Cu₂Ni₅ (space group C2/m) was studied in PBEsol+DMFT, where its theoretical energy band gap equals 0.00 eV.
Within HSE, ZrMn₃In₆ (space group Pm) is found to have a V/N of 21.4 Å³/atom.
Within vdW-DF3-opt2, In substituting for Al (site 3 of 4) in Ag2Cu3Al2 (space group P3m1) (6.25% In) is found to have a near-Fermi-level density of states (DOS, window half-width ≈ 0.4 eV) of 0.263 states/eV per atom.
Within r2SCAN+SOC, CaZnAsH (space group R-3m) is found to have a harmonic average of the effective mass of holes over crystal directions of 0.238 m0.
Within HSE, Sn_Sc⁰ in ScAgSn₂Se₄ (space group P2/m) (32-atom cell, from the pure elements) (remark: doubtful: it includes the strain energy of another functional's geometry) is found to have a defect formation energy of 3.15 eV.
A neutral S-on-Se antisite (site 2 of 2) in a sheet of Zr3S2Se4 (27-atom cell, from the pure elements) was studied in DFT-LDA (remark: doubtful: it includes the strain energy of another functional's geometry), where its defect formation energy equals -0.49 eV.
Within DFT-LDA, the (10-10) surface of LaNi2Ga (space group P63/mmc) (14.4 Å film) (remark: doubtful: it includes the strain energy of another functional's geometry) is found to have a specific surface energy of 1.80 J m-2.
Within GGA-PBEsol, a (100)-oriented surface of ordered Cd₀.₂Hg₀.₈S₀.₄Se₀.₆ (space group Imm2) (4.3 Å film) is found to have a conduction band minimum below the vacuum level of 4.29 eV.
Geᵢ⁰ in Ge₅Si₂C (space group Cmm2) (32-atom cell) was studied in HSE, where its near-Fermi-level density of states (DOS, window half-width ≈ 0.4 eV) equals 0.188 states/eV per atom.
A (100)-oriented surface of Sr₂As (space group I4/mmm) (9.5 Å film) was studied in optB88-vdW (remark: doubtful: it includes the strain energy of another functional's geometry), where its specific surface energy equals 0.50 J m-2.
Within PET-OMat-S (machine-learned potential), ordered Sr₀.₅Ca₀.₅Co₂N₂ (space group I422) is found to have an enthalpy of formation of -0.38 eV/atom.
Within PET-OMat-S (machine-learned potential), v_Sr⁰ in Sr₃MgP (space group Pm3̄m) (40-atom cell, from the pure elements) is found to have a defect formation energy of 1.75 eV.
Within r2SCAN+rVV10, Zr₂Ge (space group P4/nmm) is found to have a near-Fermi-level density of states (DOS, window half-width ≈ 0.2 eV) of 0.632 states/eV per atom.
YIrSi (space group Pnma) was studied in HSE, where its theoretical energy band gap equals 0.00 eV. In the lab, it shows a band gap of 0 eV (a metal, no gap).
V_Al⁰ (site 4 of 5) in Ga₂Al₅PAs₆ (space group Cm) (28-atom cell) was studied in HSE, where its theoretical maximum gap around the Fermi energy equals 1.081 eV and its theoretical HOMO-LUMO gap equals 0.000 eV.
A (010)-oriented surface of ordered Cd₀.₅Hg₀.₅Se (space group Cm) (8.7 Å film) was studied in HSE, where its mean nearest-neighbour (NN) spacing equals 2.601 Å, its vertical distance between the film's topmost and bottommost nuclei equals 7.022 Å and its shortest nearest-neighbor distance equals 2.589 Å.
Within DFT-LDA, ordered Pt₂Al₁.₅In₁.₅ (space group Cm) is found to have a theoretical energy band gap of 0.00 eV.
V_Ge⁰ in Y₂Zn₃Ge (space group Fmmm) (36-atom cell, from the pure elements) was studied in r2SCAN+rVV10 (remark: doubtful: it includes the strain energy of another functional's geometry), where its defect formation energy equals 2.81 eV.
Within BLYP, Hf₆NiSe₂ (space group P6̄2m) (remark: doubtful: it includes the strain energy of another functional's geometry) is found to have an enthalpy of formation of -0.48 eV/atom.
Se_Te⁰ (site 1 of 3) in Pt₃SSe₂Te₃ (space group Cm) (27-atom cell, from the pure elements) was studied in rVV10, where its defect formation energy equals 0.03 eV.
A (110) film of HfAuCuIn (about 9 Å thick) was studied in GGA-PBEsol, where its work function φ equals 4.56 eV.
Ge_Al (next to 12 Al) in AuAl₇ (space group Fm3̄m) (1 in 56) was studied in HSE (remark: doubtful), where its near-Fermi-level density of states (DOS, window half-width ≈ 0.4 eV) equals 0.303 states/eV per atom.
Within HLE16, SrCaMgAsSb (space group Cmc2₁) is found to have a direction-averaged optical dielectric constant of 7.756 and an isotropically averaged refractive index n(λ → ∞) of 2.785.
Within vdW-DF, Pd₁₃Ni₂ (space group P1̄) is found to have a near-Fermi-level density of states (DOS, window half-width ≈ 0.4 eV) of 1.569 states/eV per atom, a spin polarisation near the Fermi level of -33.35 % and a maximum spin magnetic moment on a single atom of 0.974 μ_B.
N_O (next to 1 Ru) in layered perovskite SRO214 (space group I4/mmm) (1 in 20) was studied in DFT-LDA, where its near-Fermi-level density of states (DOS, window half-width ≈ 0.4 eV) equals 0.535 states/eV per atom.
The (100) surface of NaCaClBr2 (space group Cmcm) (4.1 Å film) was studied in HSE, where its specific surface energy equals 0.20 J m-2.
Within HSE12s, caesium lead iodide (space group Cmcm) is found to have a theoretical direct band gap of 3.113 eV.
Ba substituting for K in KInP (space group C2/m) (1 in 12) was studied in r²SCAN, where its theoretical maximum gap around the Fermi energy equals 0.738 eV and its theoretical HOMO-LUMO gap equals 0.000 eV.
A (110) film of Hf₂Pt₃Pd (about 7 Å thick, with Rh for the outermost Pd) was studied in GGA-PBEsol, where its mean nearest-neighbour (NN) spacing equals 2.695 Å, its geometric thickness (center to center of the outermost atoms) equals 4.757 Å and its shortest interatomic distance between a substituted site and the remainder of the film equals 2.595 Å.
Within WC, a (010)-oriented surface of Ag₂CuZn₃ (space group Cmmm) (19.0 Å film) is found to have a theoretical energy band gap of 0.00 eV.
Within GGA-PBEsol, B substituting for C (site 3 of 3) in Si6C5Ge (space group C222) (1 in 20) is found to have a substitution energy E_sub of 0.58 eV.
Bi substituting for Se in YSeF (space group P63/mmc) (1 in 18) was studied in DD-r2SCANH (remark: doubtful), where its theoretical maximum gap around the Fermi energy equals 1.120 eV and its theoretical HOMO-LUMO gap equals 1.120 eV.